{"compound": "Na2O7TeU", "space_group": "Ama2", "method": "DFT (r2SCAN)", "P_s [μC/cm²]": 4.7, "upper limit of the energy barrier to polarisation reversal [meV atom⁻¹]": 36.2, "upper bound on the polar well depth [meV atom⁻¹]": 36.2, "upper limit on the intrinsic ferroelectric switching field E_sw [MV/cm]": 150, "total-energy difference E(nonpolar reference) − E(polar) [meV atom⁻¹]": 36.2}